Computed values

Within hybrid DFT (HSE06), the Mo_{In}–v_{In} complex in bixbyite In₂O₃ (space group Ia3̄) (remark: at or just beyond a band edge in HSE06) is found to have an acceptor ionization energy (-/0) of 2.62 eV and a transition level ε(-/0) measured down from the CBM of -0.02 eV.
V_{Te} in In₂Te₃ (space group I4₁md) was studied in hybrid DFT (HSE06) (remark: further charges may be stable), where its transition level ε(0/2+) measured from the VBM equals 0.37 eV, its transition level ε(0/2+) measured down from the CBM equals 1.54 eV, its transition level ε(2-/0) measured from the VBM equals 1.42 eV and its transition level ε(2-/0) measured down from the CBM equals 0.50 eV.
Within hybrid DFT (HSE06), Li_{Be} in BeCN₂ (space group I4̄2d) is found to have an acceptor ionization energy (-/0) of 0.68 eV and a transition level ε(-/0) measured down from the CBM of 5.12 eV.
F_{O} in PbTeO₃ (space group P4₁) (site 4a at 0.12 0.48 0.6) was studied in r2SCAN with HSE06 band edges, where its transition level ε(-/+) measured from the VBM equals 2.97 eV and its transition level ε(-/+) measured down from the CBM equals 0.85 eV.
Sn_{Bi} in CaBi₆V₄O₂₀ (space group P1̄) (site 2i at 0.2 0.71 0.67) was studied in hybrid DFT (HSE06), where its transition level ε(-/+) measured from the VBM equals 2.26 eV and its transition level ε(-/+) measured down from the CBM equals 1.72 eV.
Ni_{In} in InSbO₄ (space group P2₁/c) was studied in hybrid DFT (HSE06), where its transition level ε(0/+) measured from the VBM equals 0.23 eV, its donor ionization energy (0/+) equals 2.50 eV, its acceptor ionization energy (-/0) equals 1.17 eV and its transition level ε(-/0) measured down from the CBM equals 1.57 eV.
Within r2SCAN with HSE06 band edges, P_{Si} in Y₃CuSiS₇ (space group P6₃) (remark: further charges may be stable) is found to have a transition level ε(-/+) measured from the VBM of 2.24 eV, a transition level ε(-/+) measured down from the CBM of 0.51 eV, a transition level ε(3-/-) measured from the VBM of 2.64 eV and a transition level ε(3-/-) measured down from the CBM of 0.11 eV.
Li on Sr's site in Aurivillius-phase SrBi2Ta2O9 (space group Cmc21) was studied in r2SCAN with HSE06 band edges, where its acceptor ionization energy (-/0) equals 0.84 eV and its transition level ε(-/0) measured down from the CBM equals 2.92 eV.
Within hybrid DFT (HSE06), interstitial Sr in BaSr2As2 (space group P-3m1) (remark: further charges may be stable) is found to have a transition level ε(+/2+) measured from the VBM of 1.84 eV, a transition level ε(+/2+) measured down from the CBM of 0.18 eV, a transition level ε(0/+) measured from the VBM of 1.98 eV and a donor ionization energy (0/+) of 0.04 eV.
Cl_{S} in SrLa₂S₂F₄ (space group I4/mmm) was studied in DD-RSH-CAM (remark: further charges may be stable), where its transition level ε(0/+) measured from the VBM equals 3.50 eV and its donor ionization energy (0/+) equals 0.04 eV.
Zr_{La} in NaLaGa₄S₈ (space group Fddd) (site 8a at 0.12 0.12 0.12) was studied in r2SCAN with HSE06 band edges, where its transition level ε(0/+) measured from the VBM equals 2.02 eV and its donor ionization energy (0/+) equals 1.20 eV.
S on Cd's site in Hg3CdS4 (space group I-42m) was studied in hybrid DFT (HSE06) (remark: further charges may be stable), where its transition level ε(3+/4+) measured from the VBM equals 0.01 eV, its transition level ε(3+/4+) measured down from the CBM equals 0.81 eV, its transition level ε(2+/3+) measured from the VBM equals 0.19 eV, its transition level ε(2+/3+) measured down from the CBM equals 0.63 eV, its transition level ε(+/2+) measured from the VBM equals 0.23 eV and its transition level ε(+/2+) measured down from the CBM equals 0.59 eV.
The N_{O}–Ti_{Zr} complex in monoclinic ZrO₂ (space group P2₁/c) was studied in hybrid DFT (HSE06) (remark: N_O–Ti_Zr(+7) may not be converged; N_O–Ti_Zr(+5) may not be converged), where its transition level ε(5+/7+) measured from the VBM equals 0.34 eV and its transition level ε(5+/7+) measured down from the CBM equals 4.87 eV.
Within r2SCAN with HSE06 band edges, a vanadium substitutional on zirconium in Zr₃O₃N₂ (space group Cm) (site 2a at 0.67 0 0.19) (remark: further charges may be stable) is found to have a transition level ε(0/+) measured from the VBM of 1.94 eV, a donor ionization energy (0/+) of 1.94 eV, an acceptor ionization energy (-/0) of 2.29 eV, a transition level ε(-/0) measured down from the CBM of 1.59 eV, a transition level ε(2-/-) measured from the VBM of 3.44 eV and a transition level ε(2-/-) measured down from the CBM of 0.44 eV.
O vacancy in ZrGe2O6 (space group C2/c) (site 8f at 0.13 0.49 0.95) was studied in DD-RSH-CAM, where its transition level ε(0/2+) measured from the VBM equals 4.69 eV, its transition level ε(0/2+) measured down from the CBM equals 3.51 eV, its transition level ε(2-/0) measured from the VBM equals 6.93 eV and its transition level ε(2-/0) measured down from the CBM equals 1.27 eV.
K_{Ba} in BaSi₂O₅ (space group Pnma) was studied in r2SCAN with HSE06 band edges (remark: further charges may be stable), where its acceptor ionization energy (-/0) equals 1.82 eV and its transition level ε(-/0) measured down from the CBM equals 4.78 eV.